Simulation summary

crystal, space group, case, method, remark, result
Σ41 (910)[001] symmetric tilt grain boundary in fcc Al, -, -, r2SCAN meta-GGA, not checked against measurements, work of cleaving the perfect crystal on the boundary's planes 2.22 J/m²
a-InGaO (In:Ga = 1:2), -, "O atom (bonded to 1 In and 2 Ga at 1.84 to 2.07 Å), defect-free quenched configuration #1", HSE06 on r2SCAN geometries, such values missed their lab check; a learned potential made the glass, quadrupole coupling C_Q of ¹⁷O 5.72 MHz
bare copper(111), -, "reaction Ru(EtCp)2 → C14H17Ru* + H* (by C-H scission; Ru(EtCp)2 = bis(ethylcyclopentadienyl)ruthenium) at a full inhibitor layer of diethyl sulfide (bound by Et2S → C4H9S* + ½ H2; 2.7 per nm²), less one molecule per cell,, 1.48 nm² surface unit cell, gas-phase pressure of 10 Pa", transition-state theory on rev-vdW-DF2//r2SCAN+rVV10, "not checked against measurements; assumes that the H is carried off; the inhibitors move aside, over an unknown barrier; with estimated vibrations", "log10 of the net rate per site in s⁻¹, ignoring competing reactions (150 °C) -7.1; log10 of the net rate per site in s⁻¹, ignoring competing reactions (250 °C) -5.9; log10 of the net rate per site in s⁻¹, ignoring competing reactions (350 °C) -5.0"
gaseous PH2F, -, name: fluorophosphine, r2SCAN-D4//ωB97X-D3(BJ), not checked against measurements, adiabatic ionization energy 9.77 eV
"silicon oxycarbide (amorphous, 9 at% C, 0 at% H, model formula Si42C10O64)", -, "reaction Si-O + H2O → Si-OH + H-O of one molecule with one Si-O bond, attack at Si bearing 3 O and 1 C, leaving O 2-fold coordinated by Si with a 125° bond angle, one 1.68 Å bond chosen for low TS and product energies", r2SCAN+rVV10, not checked against measurements; the glass is a bond-switching model, energy of the molecule beside the bond before it reacts (relative to the free gas and the empty glass) -0.55 eV
4H-SiC, #186, "Be_C defect, 4H, C(k) site, q = -2, defect concentration 1×10²⁰ cm⁻³, free-carrier scattering neglected", PBEsol (partly with r2SCAN force constants) + T-matrix and Boltzmann transport, the same calculation in r2SCAN missed its lab check on dopants that give free carriers; the defect's scattering is probably a little low; the change in the bonds probably reaches beyond the atoms calculated, mean phonon-defect scattering rate (2 THz) 0.21 ns⁻¹; mean phonon-defect scattering rate (3 THz) 1.1 ns⁻¹; mean phonon-defect scattering rate (4 THz) 3.8 ns⁻¹; mean phonon-defect scattering rate (6 THz) 37 ns⁻¹; mean phonon-defect scattering rate (8 THz) 140 ns⁻¹; mean phonon-defect scattering rate (12 THz) 110 ns⁻¹
asymmetric 21.8° grain boundary (1 -5 3)/(1 -17 5) (Σ21) in bcc Mo, -, -, RPBE, not checked against measurements, grain boundary energy 1.91 J/m²
wurtzite AlN, P63mc, "vacancy of Al next to a vacancy of N, charge +3, spin 3/2, about Cs symmetry, nucleus: Al with 4 N at 1.87 to 1.88 Å, 1.88 Å from the atom with the most spin, mean of 2 alike", r2SCAN on HSE06 geometries, a state with opposed spins is lower; the ground state is unsure; the isotropic part lacks core polarization, isotropic ²⁷Al hyperfine coupling a -10.0 MHz; axial ²⁷Al hyperfine coupling b (A∥ = a + 2b) 0.38 MHz
monoclinic HfO2(001) between TaN(001) electrodes, -, Ta atom (bonded to 6 N at 2.13 to 2.47 Å; 2.1 Å into the electrode from the electrode's outer plane) in a stack, PBEsol ΔSCF on r2SCAN geometries, "atoms' shifts narrowly missed their lab check; one small model of the interface; the stack has a lower, rebuilt form", "difference of the Ta 4f binding energy from that of gaseous TaF5 (the solid's counted from the Fermi level, and the gas's from the vacuum level) -11.66 eV; core-level Ta 4f binding-energy shift (relative to the mean line inside the electrode) -0.15 eV; initial-state part of the Ta 4f shift (relative to the mean line inside the electrode) -0.20 eV; final-state (screening) part of the Ta 4f shift (relative to the mean line inside the electrode) 0.05 eV"
low-density a-InGaZnO4 model with ρ = 4.75 g·cm⁻³, -, "Ga atom (bonded to 4 O; 3.68 Å from the defect) at an O vacancy holding one H (charge +1; as H on metal; the missing O was bonded to 3 In; nearest metals In at 2.2 Å, In at 2.2 Å, In at 3.0 Å, Zn at 3.2 Å and In at 3.7 Å)", r2SCAN meta-GGA, such values missed their lab check; a learned potential made the glass, quadrupole coupling C_Q of ⁷¹Ga 19.6 MHz; field-gradient asymmetry η 0.64
monoclinic HfO2, -, Mg_Hf defect, r2SCAN with HSE06 band edges + a polaron self-interaction correction, a charge may not be stable, zero phonon line (electron capture at charge -1) 4.37 eV; relaxation energy (electron capture at charge -1) 1.26 eV; mean phonon energy (electron capture at charge -1) 51 meV; lower bound on the Huang Rhys factor (electron capture at charge -1) 24.5; classical barrier to nonradiative capture (electron capture at charge -1) 1.93 eV; emission width at 300 K (electron capture at charge -1) 0.69 eV
the gas-phase protolysis SiHCl3 + HN(CH3)2 → SiCl3N(CH3)2 + H2, -, -, ωB97M-V//ωB97X-D3(BJ), -, Eckart tunneling factor at the highest transition state (100 °C) 6.6; Eckart tunneling factor at the highest transition state (200 °C) 2.8; Eckart tunneling factor at the highest transition state (300 °C) 1.9; Eckart tunneling factor at the highest transition state (400 °C) 1.6
bilayer of MoSSe (Se-Mo-S from the bottom) on MoSSe (S-Mo-Se from the bottom) in AbA CbC stacking, -, "stacking notation starts at the bottom, capitals mark anions", HSE06-D3(BJ) on r2SCAN+rVV10 geometries, "not checked against measurements; sensitive to the layer spacing, which this method didn't relax", energy relative to AbA BaB stacking 38.52 meV per unit cell
an O vacancy with added 2 H near the interface of amorphous HfO2 on amorphous InGa3Zn2O8, -, 5.8 Å into the amorphous HfO2 from interface 1, HSE06 hybrid DFT, one site in one model; a lower structure may be missing; not checked against measurements, binding energy (positive if bound) relative to 2 free H atoms (charge +2 before and after) 4.72 eV
the aqueous cleavage of the Si-N bond of Si(NH2)2-NH in the ring Si(NH2)2NH(SiH2NH) (a cluster model of silicon nitride) by water, -, "3 further explicit waters, in pure water, an alternative to the lowest path found, associative path", r2SCAN-D4/SMD//B3LYP-D4, this method missed its lab check; ωB97M-V's Si-N barriers are far below those from measured etch rates, Gibbs energy barrier at 25 °C (largest rise from the reactants or any minimum reached first) 56.3 kJ/mol
a-InZnO (In:Zn = 1:1), -, "O atom (bonded to 1 In and 2 Zn; 2.88 Å from the defect) at interstitial H (charge +1; as a hydroxyl; nearest metals Zn at 2.5 Å, Zn at 2.5 Å, In at 2.8 Å, In at 2.9 Å and In at 3.1 Å)", r2SCAN meta-GGA, "not checked against measurements; a learned potential made the glass; without the cell's charged background, about 0.2 eV higher per unit of positive charge; with the core hole its sign may differ", initial-state O 1s binding-energy shift (relative to its element's mean in the defect-free film) -0.15 eV; initial-state O 1s binding-energy shift (relative to the same atom without the defect) 0.03 eV
gas-phase dissociative electron attachment e⁻ + ZrCl2(OMe)2 → ZrCl(OMe)2⁻ + Cl, -, -, PBE0-D3(BJ)//ωB97X-D3(BJ), not checked against measurements, thermochemical threshold energy at 0 K 4.58 eV
β-Si3N4(0001) with 6.0 NH2 and 6.0 NH per nm², -, "band of the antisymmetric Si-N stretch of NH bonded to two Si (one mode per cell) at the reacting site after the step N-H* + SiMe3Cl → N-SiMe2Cl* + CH4, 1.5 nm² cell", DFT (PBEsol), "not checked against measurements; the product may have lower forms; rough, from few k-points", "infrared intensity (per cell, summed over both in-plane directions) 110 km/mol"
gaseous Si(SiH3)2, -, name: bis(silyl)silicon, ωB97M-V//ωB97X-D3(BJ), -, change in the cation's energy on relaxing from the neutral's geometry -0.73 eV; change in the anion's energy on relaxing from the neutral's geometry -0.25 eV
MoSi2, #139, "random distribution of molybdenum vacancies, 17% of Mo sites, equivalent to 5.8 per 100 total lattice sites", r2SCAN on PBEsol geometries, -, density of states at the Fermi level 0.097 states/(eV atom)
silicon dangling bond back-bonded to three nitrogen atoms near the interface of Si3N4 on polar Al0.25Ga0.75N faces, -, "1.0 Å into the amorphous Si3N4 from interface 2, the N face, (000-1), of Al0.25Ga0.75N against Si3N4, total charge 0, reaction: Si• + H2 → Si-H + H", RPBE, one path at one site in one model; the products have a lower arrangement; not checked against measurements, reverse barrier 0.08 eV; reaction energy (final less initial state) 0.57 eV
C_Te defect in a free-standing 2H-MoTe2 monolayer, -, -, dielectric-dependent range-separated hybrid r2SCAN, a charge is only barely stable; such values missed their lab check, transition level above valence band (+1/0) 0.07 eV; transition level below conduction band (+1/0) 1.83 eV; transition level relative to the vacuum level (+1/0) -5.33 eV
rutile SnO2, #136, "Mg_Sn defect, [defect] = 1×10²⁰ cm⁻³, q = -2, ignoring scattering from mobile carriers", HSE06 (partly with r2SCAN force constants) + T-matrix and Boltzmann transport, the same calculation in r2SCAN missed its lab check on dopants that give free carriers; the defect's scattering is probably a little low, mean phonon-defect scattering rate from the force-constant change alone (1.5 THz) 0.48 ns⁻¹; mean phonon-defect scattering rate from the force-constant change alone (2 THz) 1.7 ns⁻¹; mean phonon-defect scattering rate from the force-constant change alone (3 THz) 23 ns⁻¹; mean phonon-defect scattering rate from the force-constant change alone (4 THz) 58 ns⁻¹; mean phonon-defect scattering rate from the force-constant change alone (6 THz) 77 ns⁻¹; mean phonon-defect scattering rate from the force-constant change alone (8 THz) 79 ns⁻¹
gas-phase DEA reaction MnF4 + e⁻ → MnF3 + F⁻, -, -, B2GP-PLYP-D3(BJ)//ωB97X-D3(BJ), not checked against measurements, thermochemical threshold energy at 0 K -1.06 eV